α-cristobalite SiO2(101) with a single-silanol density of 4.9 nm⁻², band of the O-H stretch of hydrogen-bonded OH bonded to Si (one mode per cell) at the reacting site before the step Hf-O-H* + Ti(OMe)4 → Hf-O-Ti(OMe)3* + MeOH (earlier: HfCl4 binds at O-H and loses Cl as HCl, then H2O replaces the grafted group's Cl with OH, releasing HCl (three times)), in-plane cell area of 1.6 nm² / PBEsol / d_avg of the bonds involved in the stretching mode 1.002 Å
β-Si3N4(0001) with 6.0 NH2 and 6.0 NH per nm², band of the symmetric N-H stretch of hydrogen-bonded NH2 bonded to Ru and Si (one mode per cell) at the reacting site after the step Ru(chd)(CO)3 → Ru(chd)(CO)2* + CO (chd = 1,3-cyclohexadiene), 1.5 nm² cell / rev-vdW-DF2 (remark: the product may have lower forms) / d_avg of the bonds involved in the stretching mode 1.032 Å